Calculated properties

| Compound | Space group | Theory | Remark | net magnetization [Bohr magnetons per atom] |
|---|---|---|---|---|
| Sr2Ru3Ga | R-3m | DFT-r2SCAN | the magnetic order is undecided | 0.45 |
| CsTlMnCl4 | P4/nmm | r2SCAN+U+rVV10 | - | 0.00 |
| Fe38O39 | P-1 | r2SCAN+U | - | 0.00 |
| BiPtS | P213 | DFT-r2SCAN | - | 0.00 |